First-principles data

BGO (BGO), lead incorporated on the bismuth sublattice (Pb_Bi)
functional: HSE06 hybrid DFT
trap level Et − Ev (+/0): 1.05 eV
trap depth Ec − Et (+/0): 3.90 eV
trap level Et − Ev (0/−): 1.17 eV
trap depth Ec − Et (0/−): 3.78 eV

Li4InAsO6 in C2, In on As's site
functional: HSE06 hybrid DFT
trap level Et − Ev (2+/+): 0.95 eV
trap depth Ec − Et (2+/+): 3.95 eV
trap level Et − Ev (+/2−): 1.03 eV
trap depth Ec − Et (+/2−): 3.86 eV

Zr2ON2 in P1, N vacancy, site 1a at 0.49 0.8 0.52
functional: r²SCAN with HSE06 band edges
remark: further charges may be stable
trap level Et − Ev (3+/2+): 1.51 eV
trap depth Ec − Et (3+/2+): 1.14 eV
trap level Et − Ev (2+/+): 2.03 eV
trap depth Ec − Et (2+/+): 0.62 eV

La4Si2O7Se3 in I41/amd, magnesium incorporated on the lanthanum sublattice (Mg_La), 16h position, fractional coordinates 0, 0.01, 0.33
functional: DD-RSH-CAM
trap level Et − Ev (+/−): 0.97 eV
trap depth Ec − Et (+/−): 2.92 eV